SnSi2C3 (I-4m2), +1.2% biaxial strain in the (001) plane; SCAN; hole mass (harmonic mean over directions) 0.420 m_e; energy relative to the unstrained cell 3.838 meV/atom; mean in-plane stress, positive in tension 4.230 GPa
trigonal SnSi$_5$C$_6$ (P3m1); revPBE; hole mass (harmonic mean over directions) 0.614 m_e
orthorhombic HInO$_2$ (Pmn2$_1$), under biaxial strain of -1.2% in the (001) plane; r²SCAN+D4 (remark: doubtful); hole mass (harmonic mean over directions) 1.405 m_e
orthorhombic ordered Sn$_{0.5}$Ge$_{0.5}$O$_2$ (Pmn2$_1$), uniaxial strain ∥ [100]: +1.5%; DFT-LDA; hole mass (harmonic mean over directions) 1.392 m_e; energy relative to the unstrained cell 2.405 meV/atom; uniaxial stress, positive in tension 4.935 GPa
BiSbSe$_3$, sheet; GGA-PBEsol; hole mass (harmonic mean over directions) 0.442 m_e
trigonal Ba$_3$Si$_6$N$_2$O$_{12}$ (P$\bar{3}$); GGA-PBE; hole mass (harmonic mean over directions) 1.880 m_e
rhombohedral LaScB$_2$O$_6$ (R$\bar{3}$), uniaxial strain ∥ [11$\bar{2}$0]: +1.5%, transverse dimensions constant; vdW-DF-C09 (remark: doubtful); hole mass (harmonic mean over directions) 1.820 m_e
monoclinic ordered Hf$_{0.25}$Zr$_{0.25}$Ti$_{0.5}$O$_2$ (Pm); GGA-PBEsol; hole mass (harmonic mean over directions) 1.764 m_e
rhombohedral ordered Sn$_{0.5}$Ge$_{0.5}$S$_{0.5}$Te$_{0.5}$ (R3m); optB88-vdW; hole mass (harmonic mean over directions) 0.151 m_e
wurtzite zinc oxide (P6$_3$mc), uniaxial strain ∥ [1$\bar{1}$00]: +1%; PBE+U; hole mass (harmonic mean over directions) 0.602 m_e; vs experiment: unstrained ZnO (P63mc): hole mass = 0.59 m_e (overall value)
Ag2La2Si3O10 (I4/mmm); r²SCAN; hole mass (harmonic mean over directions) 1.963 m_e
tetragonal TiSi$_5$N$_8$ (I$\bar{4}$), at 3 GPa; DFT-LDA (remark: doubtful); hole mass (harmonic mean over directions) 1.521 m_e